Simulation summary

Crystal  Symmetry  Case  Theory  Calculated minimum direct energy gap [eV]
NaMgF3  Pnma  (100) surface, 11.0 Å film  PBE  5.978